DFT results

Q: What does HSE06 hybrid DFT give for the (110) surface of ZrPdIn2 (P4/mmm) (6.8 Å film) (remark: doubtful)?
A: The density of states within about 0.2 eV of the Fermi level is 0.548 states/eV per atom.